DFT results

Crystal, Symmetry, Case, Theory, Calculated max. energy gap near EF [eV], Calculated energy separation between the highest filled and lowest empty states [eV], experiment
Zr3N4, I-43d, "neutral Li interstitial, 28-atom cell", r²SCAN, 1.690, 0.000, undoped Zr3N4 (phase not stated): band gap = 2.2 eV (approximate value)